DFT results

r2SCAN meta-GGA predicts that Ag3HgRu4O12 in R3 has an atomic volume of 12.8 Å3/atom.
r2SCAN meta-GGA gives Cu3La2Ba10O6N6 in #12 a density ρ of 6.03 g/cm^3, a signed distance to the hull of all other phases (positive above) of 35 meV per atom, an E_coh per atom of 4.80 eV atom⁻¹ and an electronic density of states at the Fermi level N(EF) of 0.25 per eV per atom.
r2SCAN meta-GGA predicts that Re4CN in #187 has a density ρ of 18.62 g/cm^3, a signed distance to the hull of all other phases (positive above) of 15 meV per atom, an E_coh per atom of 7.06 eV atom⁻¹ and an electronic density of states at the Fermi level N(EF) of 0.27 per eV per atom.
HSE06 hybrid DFT gives dilithium tungstate(II) a calculated band gap of 5.69 eV. In experiments on Li2WO4 (R-3), the optical gap is 3.5 eV (indirect allowed Tauc fit, UV-Vis Kubelka-Munk Tauc plot).
r2SCAN meta-GGA predicts that GaInZn3O6 in #160 has an atomic volume of 11.7 Å3/atom.
r2SCAN meta-GGA gives Mn2Co3Ga in Cmmm an atomic volume of 11.8 Å3/atom.
r2SCAN meta-GGA gives Ba3PO2N2F in #15 a density ρ of 5.65 g/cm^3, a signed distance to the hull of all other phases (positive above) of -1 meV per atom and an E_coh per atom of 5.24 eV atom⁻¹.
r2SCAN+rVV10 gives In4Ni3Rb in #166 a calculated band gap of 0.00 eV.
r2SCAN meta-GGA gives Cu3S2 in #206 a net magnetization of 0.00 μ_B/atom.
r2SCAN meta-GGA predicts that Ac2SeS in R-3m has a formation energy from the elements of -2.22 eV atom⁻¹.
r2SCAN meta-GGA predicts that the (011) surface plane of Pt12Th in #71 has an E_surf of 1.48 J/m².
r2SCAN+rVV10 predicts that Al2Mg2S5 in #164 has an atomic volume of 19.9 Å3/atom.
r2SCAN+rVV10 predicts that Co2GeSe in #31 has a formation energy from the elements of -0.10 eV atom⁻¹.
RPBE predicts that the (0001) surface plane of SnNi in #194 has a DFT-RPBE CO adsorption energy of -1.91 eV.
r2SCAN meta-GGA gives InAlP2O8 in #12 an atomic volume of 10.8 Å3/atom.
r2SCAN meta-GGA gives Y3BiN2 in I4/mmm a formation energy from the elements of -1.57 eV atom⁻¹.